Computed values

## H₆HfNa₂O₆ (R3̄)
r²SCAN+rVV10 results
enthalpy of formation: -1.80 eV atom⁻¹

## CaIr₂Si₂ (I4/mmm)
PBEsol+SOC results
highest phonon energy ħω_max: 57 meV

## Ag₂F₈PdSn (P1̄), p-type conduction
HSE06+SOC results
remark: The holes are so heavy that they may hop rather than move in bands, which the calculation assumes
Seebeck coefficient (1e+18 cm⁻³ doping, 300 K): 764 uV/K
Seebeck coefficient (1e+19 cm⁻³ doping, 300 K): 566 uV/K
Seebeck coefficient (1e+20 cm⁻³ doping, 300 K): 368 uV/K
Seebeck coefficient (1e+21 cm⁻³ doping, 300 K): 171 uV/K

## Cu₃NbS₃Se (R3m)
r2SCAN results
Cu phonon band center: 129 cm⁻¹
Nb phonon band center: 239 cm⁻¹
Se phonon band center: 157 cm⁻¹
S phonon band center: 270 cm⁻¹

## GaNiTm (Pnma)
r2SCAN results
dimensionless electron–phonon coupling (EPC) strength λ: 0.48
partial λ of the lowest three phonon branches relative to λ_tot: 33 %
SC transition temperature with 4f magnetism ignored: 0.59 K
superconducting transition temperature from an anisotropic calculation without 4f moments: 0.64 K
McMillan estimate of Tc with the 4f electrons treated as non-magnetic: 0.70 K
Allen-Dynes superconducting critical temperature in the absence of 4f moments: 0.71 K

## ordered Ba₀.₅Ca₀.₅Ga₂O₄ (Imm2)
r2SCAN results
cV(298 K): 0.459 kJ/(kg K)

## AlNaTe₂ (I4/mcm)
r²SCAN+rVV10 results
remark: without LO-TO splitting
highest phonon wavenumber at q = 0 (without LO–TO splitting): 346 cm⁻¹

## K₄P₂PdS₈ (P1̄), n-type carriers
HSE06+SOC results
Seebeck coefficient (1e+18 cm⁻³ doping, 900 K): -713 uV/K
Seebeck coefficient (1e+19 cm⁻³ doping, 900 K): -515 uV/K
Seebeck coefficient (1e+20 cm⁻³ doping, 900 K): -316 uV/K
Seebeck coefficient (1e+21 cm⁻³ doping, 900 K): -107 uV/K